Simulation summary

HSE06+D3(BJ) run on C6H2B2Cl2Se4 (space group P-1, triclinic), (001) plane strained biaxially by -2% finished: conduction-band effective mass = 1.15 mₑ
MS1 run on Pb5BeS3Se3 (space group P3m1) finished: conduction-band effective mass = 0.58 mₑ
optB88-vdW run on MgSc2SnN4 (space group Pmm2, orthorhombic) finished: conduction-band effective mass = 0.19 mₑ
DFT (r2SCAN) run on ordered Ga0.6Al0.4P0.8Sb0.2 (space group Imm2, orthorhombic), (001) plane strained biaxially by +1.5% finished: conduction-band effective mass = 0.22 mₑ
HSE06+D3 run on C34H16 (space group P21/c, monoclinic) finished: conduction-band effective mass = 1.31 mₑ
DFT (PBEsol) run on BaSiF6 (space group Fm-3m, cubic) finished: conduction-band effective mass = 0.61 mₑ
BLYP run on HfS2 (space group Pca21, orthorhombic) finished: conduction-band effective mass = 0.82 mₑ
GLLB-SC run on Mg3Cd2Zn3O8 (space group Cm), at 12 GPa finished: conduction-band effective mass = 0.37 mₑ
HSE06+D3 run on H3PSe4 (space group Cm, monoclinic) finished: conduction-band effective mass = 1.27 mₑ
BEEF-vdW run on Cs3SbO4 (space group Imm2) finished: conduction-band effective mass = 0.46 mₑ
hybrid DFT (HSE06) run on Ba2Pd2TeSeO12 (space group C2) finished: conduction-band effective mass = 1.56 mₑ
vdW-DF2 run on CsHSe (space group P21/m, monoclinic) finished: conduction-band effective mass = 0.34 mₑ
DFT (r2SCAN) run on BaSiO3 (space group R-3m), +0.75% biaxial strain in the (0001) plane finished: conduction-band effective mass = 0.41 mₑ
DFT (r2SCAN) run on alpha-Zn3P2 (space group P42/nmc, tetragonal) finished: conduction-band effective mass = 0.18 mₑ
DFT (PBEsol) run on Y3GaO6 (space group R3, rhombohedral) finished: conduction-band effective mass = 0.45 mₑ
hybrid DFT (HSE06) run on MgCd5Te6 (space group C222, orthorhombic) finished: conduction-band effective mass = 0.12 mₑ
DFT (r2SCAN) run on α-UH2O4, (100) plane strained biaxially by +1% (remark: doubtful) finished: conduction-band effective mass = 4.28 mₑ
HSE06+D3(BJ) run on C8H6N2O2Se4 (space group P-1, triclinic) (remark: doubtful) finished: conduction-band effective mass = 0.72 mₑ
v2-sregTM run on AgBSe2 (space group C2/c) (remark: doubtful) finished: conduction-band effective mass = 0.45 mₑ
rVV10 run on C10H6Ga2F4N4 (space group C2/m), +3% uniaxial strain along [001], other dimensions held finished: conduction-band effective mass = 2.46 mₑ
rev-vdW-DF2 run on ordered MnClBr0.5I0.5 (space group R3m, rhombohedral), uniaxial strain ∥ [0001]: +1% finished: conduction-band effective mass = 2.10 mₑ
PBEsol+D3(BJ) run on Mg2CdBr6 (space group C2/m, monoclinic) finished: conduction-band effective mass = 0.36 mₑ
non-SCC DFTB+LJ (tight binding) run on MoS3 (space group Pnma), +2.4% biaxial strain in the (001) plane, other dimensions held (remark: doubtful) finished: conduction-band effective mass = 2.56 mₑ
rVV10 run on ScOI (space group C2/m, monoclinic), (100) plane strained biaxially by -1% finished: conduction-band effective mass = 1.60 mₑ